magnesium cyanamide [R$\bar{3}$m]
functional: PBE
electron band mass: 0.92 mₑ